First-principles data

At the DFT-PBEsol level, Pca2₁ Hf0.5Zr0.5O2 with 3.12% La on cation sites and 1.56% H on anion sites (fully relaxed (zero stress), one Zr16Hf15LaO63H SQS realization, single ferroelectric domain, Voigt axes 1 ∥ long lattice vector and 3 ∥ P counted from fluorite) (remark: not checked against measurements) shows a C44 of 85 GPa, a C55 of 84 GPa and a C66 of 120 GPa.
According to r²SCAN molecular dynamics, the recoil ejection of O from the surface of monolayer of MoS2, then modified (S replaced by 2 O: 2.9 per nm²) (individual trajectory of oxygen recoiling perpendicularly outward from the very top of the slab, initial kinetic energy 7.327 eV, 1 O–Mo bond to the surface, 0 K, 1.40 nm² cell) has a potential energy gain after 6.16 fs of 2.63 eV, a potential energy gain after 14.32 fs of 4.58 eV, a potential energy gain after 25.3 fs of 5.63 eV, a potential energy gain after 39.79 fs of 6.25 eV and a potential energy gain after 60.45 fs of 6.66 eV.
At the PBEsol on r²SCAN geometries level, an added K atom in a-HfSiO4 (q = +1 e, averaged over the simulation cells) (remark: not checked against measurements; a learned potential made the glass; a lower path may be missing) shows a barrier to diffuse 10 Å from its lowest-energy site of 2.50 eV.
According to optB86b-vdW on r²SCAN geometries, Ir_V in vanadium mononitride [#187] (chemical-potential range limited by precipitation of the pure elements or by vacancies forming spontaneously, without other compounds as competing phases) (remark: not checked against measurements) has a heat of solution of bulk iridium at the V-rich limit of 5.05 eV and a heat of solution of bulk iridium at the N-rich limit of 2.32 eV.